Simulation summary

Q: What does PBEsol + Boltzmann transport with electron-phonon scattering give for L12 ZrIr3 (Pm-3m) (remark: the same calculation in r2SCAN missed its lab check)?
A: The ρph(295 K) is 9.81 μΩ·cm and the carrier mean free path of the electrons at 295 K, as the ρλ product over the electron-phonon resistivity is 7.98 nm.

Task: estimate the rev-vdW-DF2 result for the reaction SiHF3* → SiF3* + H* on Ni/Si-terminated NiSi(111) (remark: not checked against measurements).
Answer: surface reaction energy ΔE, each adsorbate in its own cell -1.13 eV

Task: estimate the optB88-vdW//rev-vdW-DF2 result for the reaction H2O* + O* → 2 OH* on Si-terminated hexagonal MoSi2(10-11) (remark: the same calculation in rev-vdW-DF2 missed its lab check).
Answer: Ea relative to separately adsorbed reactants 0.04 eV

Task: estimate the transition-state theory on r2SCAN+rVV10 result for the reaction O-H* + HfCl4 → O-HfCl3* + HCl at a full inhibitor layer of acetylacetone (enol) (bound by Hacac + OH* → C5H7O2* + H2O; 2.8 per nm²) on wurtzite CoO(0001) with 5.7 bridging OH per nm² (a model of cobalt's native oxide) (1.40 nm² cell, gas at 10 Pa) (remark: not checked against measurements; from a constrained structure, not a true saddle; the products lie above the transition state; with estimated vibrations).
Answer: Arrhenius activation energy of the reaction from the adsorbed state at 250 °C 0.81 eV, log10(ν / s⁻¹) of the reaction out of the adsorbed state at 250 °C 13.1, log10 k_fwd (k_fwd in s⁻¹, adsorbed reactant) at 250 °C 5.3 and log10 of the reaction probability per impingement at T = 250 °C 0.0

Task: estimate the r2SCAN+rVV10 result for tricarbonyl(2,3-dimethylbutadiene)ruthenium adsorbed on a-Al2O3 with a surface OH coverage of 7.2 per nm² (1.11 nm² cell) (remark: not checked against measurements; one patch of a glass that a learned potential made; the slab has a lower form).
Answer: molecular E_ads, negative for exothermic adsorption -0.98 eV

Q: What does ωB97M-V//ωB97X-D3(BJ) give for the gas-phase dissociation HfCl2(OtBu) → HfCl(OtBu) + Cl (remark: not checked against measurements; the spin-orbit correction may lower a closed shell slightly too much)?
A: The bond dissociation energy at 0 K is 5.03 eV.

Task: estimate the LAK + Boltzmann transport with a constant relaxation time result for TaN (tantalum nitride) (P-62m, No. 189) (r2SCAN structure) (remark: the same calculation in r2SCAN missed its lab check on Hall coefficients for a constant mean free path; the mean Hall coefficient's sign depends on the scattering that is assumed).
Answer: low-field Hall coefficient R0 for H ∥ a at T = 295 K 5.92 ×10⁻¹⁰ m³/C, normal Hall coefficient at 295 K in a weak magnetic field parallel to c (negative for n-type conduction) -3.36 ×10⁻¹⁰ m³/C and direction-averaged initial slope dρ_H/dB of the ordinary Hall resistivity at 295 K (negative if electron-like) 2.83 ×10⁻¹⁰ m³/C

Task: estimate the PBE0-D3(BJ)//ωB97X-D3(BJ) result for gaseous RuCl3(OH)⁻ (quartet, anion of: trichloro(hydroxo)ruthenium).
Answer: doublet–quartet electronic energy gap (ED − EQ) 0.54 eV